Computed values

| Formula | Space group | System | Theory | Median mean free path Λ of thermal energy carriers [nm] | Median heat-carrier speed [km s⁻¹] | Median phonon lifetime (heat-carrying modes) [ps] |
|---|---|---|---|---|---|---|
| 6H-perovskite ZnBa$_{3}$Sb$_{2}$O$_{9}$ | - | 600 K | DFT-r2SCAN | 1.5 | 2.2 | 0.99 |
| CuGdBaSe$_{3}$ | #63 | 300 K | r2SCAN+rVV10 | 22 | 1.8 | 12 |
| AlCuTeS | #9 | 300 K | DFT-r2SCAN | 200 | 2.5 | 68 |
| calcium aluminum pentahydride | #14 | 300 K | DFT-r2SCAN | 32 | 3.6 | 7.0 |
| AgCsO | #139 | 300 K | r2SCAN+rVV10 | 17 | 1.3 | 12 |
| YbKSiS$_{4}$ | #4 | 300 K | DFT-r2SCAN | 25 | 2.1 | 9.8 |
| antifluorite sodium telluride | - | 300 K | r2SCAN+rVV10 | 33 | 1.9 | 18 |
| NbULiO$_{6}$ | #14 | 300 K | DFT-r2SCAN | 25 | 2.5 | 7.3 |
| TbTlSe$_{2}$ | #166 | 600 K | r2SCAN+rVV10 | 3.7 | 1.6 | 2.8 |
| SrPb2O2Se | P21/m | at 600 K | DFT-r2SCAN | 2.8 | 1.6 | 2.8 |
| La3BiS6 | R-3 | at 600 K | r2SCAN+rVV10 | 30 | 1.8 | 14 |
| In$_{3}$AsP$_{2}$ | #9 | 600 K | r2SCAN+rVV10 | 290 | 2.4 | 120 |